Simulation summary

a collision-limit estimate on r²SCAN-D4//PBE0-D3(BJ) gives the gas-phase reaction GeI4 → GeI3 + I (remark: not checked against measurements) a log10 of an upper bound on the high-pressure rate constant in s⁻¹ (200 °C) of -4.6, a log10 of an upper bound on the high-pressure rate constant in s⁻¹ (300 °C) of -0.7 and a log10 of an upper bound on the high-pressure rate constant in s⁻¹ (400 °C) of 2.1.